## LaCuP (#194)
DFT (r2SCAN) results
phonon-limited resistivity at 300 K: 57.7 μΩ cm

## ZrZnIn (#194)
HISS results
calculated band gap: 0.00 eV

## Mg2Al2S3Te2 (#164)
optB86b-vdW results
elastic constant C13: 12.71 GPa
elastic constant C33: 52.60 GPa
elastic constant C44: 13.53 GPa
Poisson's ratio (Hill average): 0.254

## ZrHfGa6 (#123)
DFT (PBEsol) results
remark: without LO-TO splitting
top optical phonon: 223 cm-1

## ScPdSi (#62)
DFT (PBEsol) results
volume: 16.1 Å³/atom

## Hf3MoN4 (#139)
PET-OMAD-S (machine-learned potential) results
shear modulus (Hill average): 126.8 GPa
Young's modulus (Hill average): 325.4 GPa
elastic constant C11: 545.5 GPa
elastic constant C12: 103.2 GPa
elastic constant C13: 83.57 GPa
elastic constant C33: 614.3 GPa

## OsAlO4 (P21/c)
DFT (LDA) results
remark: doubtful
volume: 9.6 Å³/atom

## VRuIrGa (#216), at 1.5 gigapascals
DFT (LDA) results
net moment: 0.20 μB/atom

## PbAl2S4 (#97)
evGW@r2SCAN results
calculated smallest direct gap: 3.501 eV

## WB2 (#166)
PET-OMAD-S (machine-learned potential) results
lowest optical phonon at the zone centre (negative if imaginary): 130.7 cm⁻¹

## PbTa2O6 (#123)
hybrid DFT (HSE06) results
lowest optical phonon at the zone centre (negative if imaginary): -59.08 cm⁻¹

## K2PtF4Cl2 (#139)
r2SCAN-L results
volume: 18.8 Å³/atom

## Ta2WTi (#225)
MS2 results
volume: 16.7 Å³/atom

## Ge2Se (#63), at 2 gigapascals
MS-PBEl results
calculated band gap: 0.00 eV

## W3Al4 (#139)
DFT (PBEsol) results
volume: 15.2 Å³/atom

## Hf3Se3S2Te (#1)
r2SCAN+rVV10 results
volume: 25.7 Å³/atom

## InAsO4 (#82)
MACE-MPA-0 (machine-learned potential) results
energy of formation: -1.50 eV/atom
lab value: InAsO4 (phase not stated): formation enthalpy = -233.8 kcal/mol (298 K)

## SrPdF6 (#225)
DFT (LDA) results
volume: 18.9 Å³/atom

## ZrHf2Ru (#99)
DFT (LDA) results
volume: 18.5 Å³/atom

## zinc-blende ZnS (F-43m)
Stillinger-Weber (force field) results
shear modulus (Hill average): 21.84 GPa
Young's modulus (Hill average): 59.99 GPa
elastic constant C11: 104.5 GPa
elastic constant C12: 66.17 GPa
elastic constant C44: 23.81 GPa
Poisson's ratio (Hill average): 0.373
lab value: shear modulus = 32.3 GPa (sphalerite), Young's modulus = 74.5 GPa (Cleartran grade), C11 = 107.9 GPa (cubic, single crystal, 298 K), C12 = 65.4 GPa (cubic, single crystal, 93 K), C44 = 46.2 GPa (cubic ZnS structure), Poisson's ratio = 0.31 (sphalerite)

## Sc2S3 (#12), -2.25% strain along the [010] axis, no transverse cell relaxation
WC results
energy relative to the unstrained cell: 5.084 meV/atom
uniaxial stress, positive in tension: -3.245 GPa

## V3Cr2W7 (#71), (100) biaxial strain, ε = +3.6%
HSE12s results
density of states within about 0.4 eV of the Fermi level: 0.444 states/eV per atom
energy relative to the unstrained cell: 44.47 meV/atom
mean in-plane stress, positive in tension: 12.49 GPa

## Ba2Mg3CdSb4 (#21)
DFT (PBEsol) results
volume: 29.7 Å³/atom

## Rb2Sc2F4Br3Cl (#107), (001) biaxial strain, ε = -3%
DFT (r2SCAN) results
static permittivity: 7.1